| formula | space group | system | method | remark | result |
|---|---|---|---|---|---|
| CuZnRhO4 | Imma, no. 74 | Vac(Cu) (q = 0) center, 28-atom supercell | r2SCAN | - | density of states N(E) averaged over approximately EF ± 0.4 eV 0.598 states/eV per atom |
| L21 FeCo2Ga | - | - | r2SCAN | - | density of states N(E) averaged over approximately EF ± 0.4 eV 0.420 states/eV per atom; spin polarization P close to the Fermi level -12.01 %; largest on-site spin moment 2.899 μB |
| TaWMo5 | I4mm, no. 107 | Vac(W) (q = 0) center, 35-atom supercell | HSE06 | - | density of states N(E) averaged over approximately EF ± 0.4 eV 0.464 states/eV per atom |
| Y2Sc4Ge3O2 | I4/mmm, no. 139 | Vac(O) (q = 0) center, 33-atom supercell | PBEsol | - | density of states N(E) averaged over approximately EF ± 0.4 eV 0.571 states/eV per atom |
| ZrSnSe4 | P-1 | - | rMS-RPBEl | - | density of states N(E) averaged over approximately EF ± 0.4 eV 0.276 states/eV per atom |
| FeCo2NiB4 | Pm, no. 6 | - | AM05 | - | density of states N(E) averaged over approximately EF ± 0.4 eV 0.400 states/eV per atom |
| Pd3Ni2 | C2/c | neutral Ni-on-Pd antisite (next to 6 Ni and 6 Pd), 30-atom cell | HISS | doubtful: the cells may be in different spin or electronic states, so their differences needn't come from the stated change | density of states N(E) averaged over approximately EF ± 0.4 eV 0.314 states/eV per atom; spin polarization P close to the Fermi level -36.10 %; net μ_spin per cell 15.77 μB; largest on-site spin moment 1.610 μB |
| beta-Ti3Au | Pm-3n | - | vdW-DF | - | density of states N(E) averaged over approximately EF ± 0.4 eV 1.145 states/eV per atom |
| NbNiSn | F-43m, no. 216 | Vac(Ni) (q = 0) center, 24-atom supercell | r2SCAN | - | density of states N(E) averaged over approximately EF ± 0.4 eV 0.680 states/eV per atom |
| L12 Ag3In | - | - | LDA | doubtful | density of states N(E) averaged over approximately EF ± 0.4 eV 0.329 states/eV per atom |
| Ir2NiCu2Al5 | Amm2, no. 38 | - | r²SCAN+SOC | - | density of states N(E) averaged over approximately EF ± 0.4 eV 0.272 states/eV per atom |
| Sc6Al2N | Fm-3m, no. 225 | Ga(Al) center, substituted fraction x = 1/8 | LDA | - | density of states N(E) averaged over approximately EF ± 0.4 eV 0.828 states/eV per atom |